First-principles data

(10$\bar{1}$0) CuIn surface in P6/mmm, terminated by half a plane of CuIn, with In beneath by r2SCAN → surface energy per unit area 0.92 J m-2